Simulation summary

formula & space group & case & functional & remark & result \\
\hline
tantalum disilicide & #180 & dissolved Rh, rich limits set by the pure elements or spontaneous vacancies, ignoring other compounds & RPBE on r2SCAN geometries & the same calculation in r2SCAN missed its lab check & equilibrium activation energy for diffusion by the Si vacancy mechanism, relative to its most stable site (Ta-rich limit) 1.78 eV; equilibrium activation energy for diffusion by the Si vacancy mechanism, relative to its most stable site (Si-rich limit) 3.42 eV \\
RhSi & Pnma & dissolved Ca, rich limits set by the pure elements or spontaneous vacancies, ignoring other compounds & r2SCAN & this method missed its lab check; this route is in doubt & equilibrium activation energy for diffusion by the Si vacancy mechanism, relative to its most stable site (Rh-rich limit) 2.09 eV; equilibrium activation energy for diffusion by the Si vacancy mechanism, relative to its most stable site (Si-rich limit) 4.52 eV \\